First-principles data

| compound | symmetry | case | experiment | functional | calculated band gap [eV] |
|---|---|---|---|---|---|
| CdHg3SSe3 | Pm, No. 6 | - | - | HISS | 0.70 |
| CdI2-type SnSe2 | - | ε_[1-100] = +2.25%, uniaxial | unstrained SnSe2 (trigonal, P-3m1): band gap = 0.97 eV (indirect) | DFT (LDA) | 0.37 |